Al on Sn's site in SrSnO3 (space group Imma) was studied in r²SCAN with HSE06 band edges (remark: further charges may be stable; The perfect crystal gains by a distortion that a defect or a carrier set off in another calculation, so it is probably unstable at 0 K, and these numbers are for the undistorted form), where its luminescence band width at 300 K for capture of an electron by the defect with charge 0 equals 0.62 eV.